First-principles data

| compound | symmetry | case | functional | remark | result |
|---|---|---|---|---|---|
| CaScCu<sub>2</sub>Pb<sub>2</sub> | P-3m1, No. 164 | - | mBEEF | - | density of states within about 0.2 eV of the Fermi level 0.422 states/eV per atom |
| Cd6Si2N | Fm-3m | on the lattice of Mg6Si2N | DFT-HSE06 | - | density of states within about 0.2 eV of the Fermi level 0.212 states/eV per atom |
| LaZnSbN | R3m, No. 160 | - | r2SCAN+D3(BJ)-ATM+SOC | - | density of states within about 0.2 eV of the Fermi level 0.383 states/eV per atom; mean Fermi velocity 5.125 10⁵ m/s |
| BaIrRhP<sub>2</sub> | I-4m2, No. 119 | - | LAK | - | density of states within about 0.2 eV of the Fermi level 0.550 states/eV per atom |
| Mo<sub>2</sub>Ru<sub>3</sub>Al | Cmmm, No. 65 | - | DFT-HSE06 | - | density of states within about 0.2 eV of the Fermi level 0.550 states/eV per atom |
| Ti<sub>3</sub>S<sub>2</sub>Te<sub>4</sub> | P3m1, No. 156 | at 6 GPa | DFT-HSE06 | doubtful: the average over energy may be far from the value at the Fermi level itself, and can even change the other way | density of states within about 0.2 eV of the Fermi level 0.280 states/eV per atom |
| Ba<sub>2</sub>IrCu | R3m, No. 160 | - | optPBE-vdW | - | density of states within about 0.2 eV of the Fermi level 0.447 states/eV per atom; mean Fermi velocity 2.892 10⁵ m/s |
| Zr<sub>2</sub>TiPt | P4/mmm, No. 123 | lattice parameters set to Zr<sub>2</sub>TiNi values | DFT-HSE06 | - | density of states within about 0.2 eV of the Fermi level 0.650 states/eV per atom; mean Fermi velocity 4.008 10⁵ m/s |
| Co3Ag2Ru3 | P3m1 | - | DFT-r2SCAN | not the ground state | density of states within about 0.2 eV of the Fermi level 0.815 states/eV per atom; spin polarisation near the Fermi level -0.23 %; largest spin moment on one atom 2.099 μB |
| LaOsSi<sub>3</sub> | I4mm, No. 107 | ε<sub>biax</sub> = -3% in the (001) plane, all other strains zero | SCAN+rVV10 | - | density of states within about 0.2 eV of the Fermi level 0.342 states/eV per atom; energy relative to the unstrained cell 32.38 meV/atom; mean in-plane stress, positive in tension -10.21 GPa |
| Ag6In | C2/m | - | HISS | - | density of states within about 0.2 eV of the Fermi level 0.226 states/eV per atom |
| CdAgBi | P6<sub>3</sub>mc, No. 186 | - | mBEEF | - | density of states within about 0.2 eV of the Fermi level 0.359 states/eV per atom |
| Ta<sub>6</sub>AlGe | Pm-3, No. 200 | - | rSCAN | - | density of states within about 0.2 eV of the Fermi level 1.205 states/eV per atom |
| TiTa<sub>4</sub> | R-3m, No. 166 | biaxially strained by -1.2% in the (0001) plane | DFT (LDA) | - | density of states within about 0.2 eV of the Fermi level 1.531 states/eV per atom; energy relative to the unstrained cell 4.298 meV/atom; mean in-plane stress, positive in tension -3.215 GPa |
| InP | I4/m, No. 87 | - | DFT-HSE06 | - | density of states within about 0.2 eV of the Fermi level 0.397 states/eV per atom |
| TaWMoSi<sub>6</sub> | Fmm2, No. 42 | - | TM | - | density of states within about 0.2 eV of the Fermi level 0.273 states/eV per atom |
| WZr<sub>2</sub>S<sub>3</sub>Se<sub>3</sub> | P3m1, No. 156 | - | GFN1-xTB (tight binding) | doubtful: it relaxed to a cell whose proportions differ from the given one's by over 8% | density of states within about 0.2 eV of the Fermi level 0.311 states/eV per atom |
| Zr<sub>6</sub>NiGa<sub>2</sub> | P-62m, No. 189 | at 2 GPa | optB88-vdW | - | density of states within about 0.2 eV of the Fermi level 1.122 states/eV per atom |
| V<sub>2</sub>Ni | P-3m1, No. 164 | - | optB88-vdW | - | density of states within about 0.2 eV of the Fermi level 1.538 states/eV per atom |
| ordered ScTe<sub>0.5</sub>S<sub>0.5</sub> | P6<sub>3</sub>/mmc, No. 194 | biaxially strained by -3.6% in the (0001) plane | DFT-r2SCAN | - | density of states within about 0.2 eV of the Fermi level 0.293 states/eV per atom; energy relative to the unstrained cell 26.02 meV/atom; mean in-plane stress, positive in tension -5.717 GPa |
| PbSiGe<sub>2</sub> | Pmm2, No. 25 | - | DFT-HSE06 | - | density of states within about 0.2 eV of the Fermi level 0.021 states/eV per atom; shear modulus (Hill average) 40.61 GPa; Young's modulus (Hill average) 99.15 GPa; Poisson's ratio (Hill average) 0.221; longitudinal speed of sound in a polycrystal 4.325 km/s; transverse speed of sound in a polycrystal 2.588 km/s |
| AuAgIn | F-43m, No. 216 | - | WC | - | density of states within about 0.2 eV of the Fermi level 0.401 states/eV per atom; mean Fermi velocity 10.94 10⁵ m/s |
| SrAuSi | P6<sub>3</sub>/mmc, No. 194 | - | WC | - | density of states within about 0.2 eV of the Fermi level 0.676 states/eV per atom |
| MgRhNiIn | F-43m | - | DFT-r2SCAN | - | density of states within about 0.2 eV of the Fermi level 0.538 states/eV per atom; mean Fermi velocity 4.572 10⁵ m/s |